First-principles data

Q: What does r²SCAN give for a Zn atom (bonded to 4 O at 1.93 to 2.01 Å) in amorphous InGaZnO4 of low density (4.75 g/cm³) (defect-free, quenched sample 4) (remark: such values missed their lab check; a learned potential made the glass)?
A: The C_Q(⁶⁷Zn) is 12.1 MHz and the asymmetry parameter η of the electric field gradient tensor is 0.54.

Task: estimate the r²SCAN result for B on Si's site at the perfect screw dislocation in Si in Fd$\bar{3}$m (Burgers vector 1/2⟨110⟩, line along ⟨110⟩, core structure: glide set, reconstructed with a double period, one defect per 15.4 Å of line).
Answer: nearest-neighbour distance of B in the bulk, charge state -1 2.08 Å and net charge on the boron atom from Löwdin population analysis, for the bulk defect with total charge -1 -0.76 e

Q: What does rev-vdW-DF2 give for CH$_{3}$C(CH$_{2}$)CH$_{2}$(ads) on Cu(111) (remark: this method missed its lab check)?
A: The formation energy relative to CH$_{4}$(g) and H$_{2}$(g) is 3.43 eV.

Task: estimate the PBEsol ΔSCF on r2SCAN+rVV10 geometries result for a C atom (in C3H9O3Si; bonded to 3 H and O; one of 3 alike) of the adsorbed product of the step O-H* + SiPh(OMe)3 → O-Si(OMe)3* + C6H6 on amorphous SiO$_{2}$ with a surface OH density of 4.1 nm⁻² (coverage 0.69 per nm²) (remark: its lab check passed, but had no case like this; one small patch, and a learned potential made the glass; the surface is metastable, as it has a lower form; the product may have lower forms).
Answer: C 1s core-level binding energy (CLBE, from the surface's pre-adsorption vacuum level, aligned to one measured peak) 292.13 eV

Q: What does r2SCAN ΔSCF on r2SCAN+rVV10 geometries give for an F atom (bonded to Hf of the surface) of reacted ClF3 (split into ClF (on O) and 2 × F (on Hf)) on clean m-HfO$_{2}$($\bar{1}$11) (coverage 0.76 per nm²) (remark: its lab check passed, but had no case like this; other products may be lower)?
A: The F 1s core-level binding energy (CLBE, from the surface's pre-adsorption vacuum level, aligned to one measured peak) is 689.78 eV.

Q: What does transition-state theory on rev-vdW-DF2//r2SCAN+rVV10 give for the reaction [C6H17N2Si]* + Mo(cht)(CO)3 → [C6H17N2Si]Mo(cht)(CO)2* + CO (Mo(cht)(CO)3 = tricarbonyl(cycloheptatriene)molybdenum) at a full inhibitor layer of bis(dimethylamino)dimethylsilane (bound by SiMe2(NMe2)2 → SiC6H17N2* + ½ H2; 2.0 per nm²) on bare molybdenum(110) (1.54 nm² cell, gas at 10 Pa) (remark: not checked against measurements; an unconfirmed saddle; with estimated vibrations)?
A: The log10 of the forward rate constant from the adsorbed state (s⁻¹) at 250 °C is -6.2.

Task: estimate the ωB97M(2)//PBE0-D3(BJ) result for the gas-phase reaction SiF3(NEt2) → SiF2(NEt2) + F.
Answer: BDE_298 675.3 kJ/mol

Q: What does rev-vdW-DF2 give for SiCl$_{2}$CH$_{2}$CHCH$_{2}$/RhSi(011) (MnP-type, Si-terminated, axes b < a < c) (remark: some starts fell apart, so it may be short-lived)?
A: The C-Si bond length of the adsorbed species is 1.90 Å and the longest Si-Cl bond length in the adsorbate is 2.29 Å.

Q: What does r2SCAN+rVV10 give for layered hexagonal AlN alloyed with Gd (16.7% of the cation sublattice), flat layers imposed (stress-free, one quasi-random Al40Gd8N48 cell)?
A: The mean net Bader charge of Al is 2.50 e, the mean net Bader charge of Gd is 1.87 e and the mean net Bader charge of N is -2.40 e.

Q: What does r2SCAN+rVV10 give for pseudomorphic Ti on Pd(111) (2 monolayers) (remark: the slab's magnetism may be an artefact)?
A: The WF is 4.23 eV, the minimum first-layer–substrate Pd distance is 2.65 Å, the magnitude of the topmost atomic layer's Hirshfeld magnetic moment per atom (spin only) is 1.23 μ_B and the first moment of the top layer's d-projected DOS relative to E$_{F}$ is 1.29 eV.

Q: What does r²SCAN give for an O atom (bonded to 2 In and 2 Ga; 3.53 Å from the defect) at interstitial H (charge +1; as a hydroxyl; nearest metals Ga at 2.5 Å, Ga at 2.6 Å, Ga at 2.6 Å, In at 2.8 Å and In at 2.9 Å) in amorphous InGaO_x (In/Ga = 2/1) (remark: not checked against measurements; a learned potential made the glass; without the cell's charged background, about 0.2 eV higher per unit of positive charge; with the core hole its sign may differ)?
A: The ΔE$_{B}$(O 1s, initial state) with respect to the pristine-film O average is 0.18 eV and the O 1s binding energy shift in the initial-state approximation, relative to the same atom without the defect is 0.10 eV.

Q: What does ωB97X-D3(BJ) give for the gas-phase ligand-exchange reaction IrF$_{6}$ + AlH(CH$_{3}$)$_{2}$ → IrHF$_{5}$ + Al(CH$_{3}$)$_{2}$F?
A: The ΔS$_{rxn}$ at 298 K and 1 bar is 35.7 J/(mol K) and the zero-point vibrational energy contribution to the heat of reaction is 2.7 kJ/mol.